Simulation summary

## BaSr2MgSi2O8 (P-3m1), nitrogen substituting for oxygen (N_{O}), site 6i at 0.18 0.82 0.68
r2SCAN with HSE06 band edges results
unpaired electron count at charge +1: 2
unpaired electron count at charge 0: 1
unpaired electron count at charge -1: 0.00

## Cu2AlBS4 (I-4), boron vacancy (V_{B})
HSE06 results
(−1/−2) charge transition level above the VBM: 1.21 eV
(−1/−2) charge transition level below the CBM: 1.79 eV
(−2/−3) charge transition level above the VBM: 1.72 eV
(−2/−3) charge transition level below the CBM: 1.28 eV

## Mg2Cd2TeSe3 (001) (C2), terminated by a half-occupied layer of Se over Cd, from the bulk band edges
HSE06 results
electron affinity χ: 4.6 eV

## skutterudite IrAs3
r²SCAN results
heat of formation: -0.5 eV atom⁻¹

## BeCdSi2P4 (I-4), chromium substituting for cadmium (Cr_{Cd}), in the growth that favours it most
r2SCAN with HSE06 band edges results
formation energy at the VBM for charge state +2: 0.07 eV
formation energy at the VBM for charge state +1: 0.17 eV
formation energy at the VBM for charge state 0: 0.89 eV
formation energy at the VBM for charge state -1: 2.28 eV

## Be2Ge2AsP3 (C2), vanadium substituting for germanium
r2SCAN with HSE06 band edges results
zero-phonon line energy E_ZPL for capture of an electron by the defect with charge 0: 0.85 eV
lattice relaxation energy for electron capture by the 0 charge state: 0.12 eV
average phonon energy ⟨ħω⟩ for electron trapping at a defect of charge 0: 47 meV
lower bound on the HR factor for electron capture at charge 0: 2.6
classical CC-diagram barrier to nonradiative electron trapping by a defect of charge 0: 1.08 eV
E_em (radiative e⁻ capture, initial charge 0): 0.73 eV

## cobalt nickel arsenide CoNiAs6 (C2/m)
r²SCAN results
heat of formation: -0.2 eV atom⁻¹

## barium copper oxide Ba2Cu2O5 (Pna21), (110) surface plane, terminated by O (out of BaO) over Cu, Ba, a half-occupied layer of O, Ba (out of BaO) and BaO, from the bulk band edges
r²SCAN results
ionization potential: 4.1 eV